Simulation summary

dissociation of adsorbed MoOCl into MoCl* and O* on Si-terminated Mo5Si3(110) | harmonic transition-state theory on r²SCAN+rVV10//rev-vdW-DF2 (remark: the same calculation in rev-vdW-DF2 missed its lab check on barriers; the saddle has no imaginary mode on a rigid slab) | log10 of the forward rate constant in s⁻¹ (200 °C) 11.0 | log10 of the forward rate constant in s⁻¹ (300 °C) 11.4 | log10 of the forward rate constant in s⁻¹ (400 °C) 11.7 | log10 of the backward rate constant in s⁻¹ (300 °C, per site at unit coverages) 8.0
Si(111), with one H on each top Si atom, etch step (*Si)Ge(OH)3 + HF(g) + H2O(g) → *SiH + GeF(OH)3(g) + H2O(g) (HF breaking the last Ge-Si back bond, with H2O as the proton's relay), 1.15 nm² cell | r²SCAN+rVV10 | length of the new Si-H bond in the product 1.50 Å
polar orthorhombic (Pca21) Hf0.5Zr0.5O2 with La on 6.25% of the cation sites and compensating vacancies on 1.56% of the O sites, clamped to the polar phase's (001) plane at +3% biaxial strain, in its own lowest orientation, one quasi-random Hf15Zr15La2O63 cell | DFT (LDA) (remark: not checked against measurements) | energy relative to the polar Pca21 film -23.8 meV per formula unit
α-quartz SiO2 [No. 154], carbon–sodium defect pair (C_Si–Na_i), charge +1, C1 symmetry, atom: the defect's C, with 4 O as neighbours | DFT (r2SCAN) | single-atom (Einstein) wavenumber (stiffest axis, with all other atoms held) 1020 cm-1 | single-atom (Einstein) wavenumber (middle axis, with all other atoms held) 932 cm-1 | single-atom (Einstein) wavenumber (softest axis, with all other atoms held) 886 cm-1
GaN:Zn,Nb (16.7 and 8.33 cat%, respectively), layered hexagonal structure with the layers fixed flat, no applied stress, one SQS realization with cell contents Ga36Zn8Nb4N48 | r²SCAN+rVV10 | effective coordination number of Ga 3.7 | mean bond length of Ga 1.953 Å | effective coordination number of Zn 3.6 | mean bond length of Zn 2.017 Å | effective coordination number of Nb 3.9 | mean bond length of Nb 1.977 Å
amorphous 1:1:2 indium-gallium-zinc oxide, Zn atom (neighbours O at 1.99, 2.08, 2.13 and 2.23 Å; H at 1.74 Å; nearest metal In at 3.02 Å; 1.74 Å from the defect) at an O vacancy holding one H (charge 0; as H on metal; the missing O was bonded to 1 In and 3 Zn; nearest metals Zn at 1.7 Å, In at 1.9 Å, Zn at 2.1 Å, Zn at 2.6 Å and Zn at 3.5 Å) | DFT (r2SCAN) (remark: a learned potential made the glass; it may ionize in a larger cell; this form is never the stable one in HSE06) | net s spin on the atom (in its PAW sphere) 0.015 electrons | net p spin on the atom (in its PAW sphere) 0.012 electrons | net d spin on the atom (in its PAW sphere) 0.005 electrons
amorphous InGaZnO4, O atom (bonded to 4 Zn; 2.74 Å from the defect) at interstitial H (charge -1; as H on metal; nearest metals Zn at 1.6 Å, Zn at 1.7 Å, Zn at 3.0 Å, Ga at 3.1 Å and Zn at 3.2 Å) | LAK on r²SCAN geometries (remark: such values missed their lab check; a learned potential made the glass; usually not the lowest form at this charge) | quadrupole coupling C_Q of ¹⁷O -1.88 MHz
β-Si3N4 [P63/m], C on N's site next to C on Si's site, charge -3, on the N site with 3 Si at 1.73 to 1.74 Å | DFT (r2SCAN) | Bader charge of N (one atom 1.8 Å from the defect's centre) -1.94 e | Bader charge of Si (mean over 2 atoms 2.4 Å from the defect's centre) 3.02 e | Bader charge of N (one atom 2.5 Å from the defect's centre) -2.22 e | Bader charge of Si (one atom 2.6 Å from the defect's centre) 3.00 e | Bader charge of N (one atom 2.7 Å from the defect's centre) -2.22 e | Bader charge of Si (one atom 2.7 Å from the defect's centre) 3.07 e